DFT results

Within r²SCAN-D4/SMD//B3LYP-D4, the aqueous cleavage of the Si-N bond of Si(NHSiH3)2F-NHSiH3 (a cluster model of silicon nitride) by water (helped by NH4⁺) (3 further explicit waters, etchant at 1 mol/L, associative path) (remark: this method missed its lab check) is found to have a Gibbs energy of the fifth intermediate relative to the separated reactants (adduct, 25 °C) of 13.4 kJ/mol, a Gibbs energy of the fourth transition state relative to the separated reactants (Si-N breaks, 25 °C) of 17.2 kJ/mol and a Gibbs energy of the product complex relative to the separated reactants (25 °C) of -22.0 kJ/mol.